DFT results

## unsupported 6-cation-layer Hf0.5Zr0.5O2 (101) slab cleaved from the tetragonal P42/nmc phase, indexed on a 3.6 × 3.6 × 5.2 Å cell, Hf and Zr in alternate planes, with 2 H2O taken up on each face, doped with 1 Ge for Hf per 45 Å² cell, dopants in the middle layers
one-shot HSE06 on r2SCAN+rVV10 orbitals and geometries results
remark: not checked against measurements
energy of solution of germanium from rutile GeO2, forming monoclinic HfO2: 0.226 eV per Ge